Computed values

Q: What does rev-vdW-DF2 give for the reaction Ir(CH2CHCH2)(CO)2* → Ir(CO)2* + CH2CHCH2* on Ir(211)?
A: The Ir-C distance in the transition state (breaking bond) is 2.33 Å, the magnitude of the transition state's imaginary frequency (rigid slab) is 161 cm-1, the net Bader charge on the adsorbate in the transition state is -0.21 e and the zero-point correction to the forward barrier is -0.02 eV.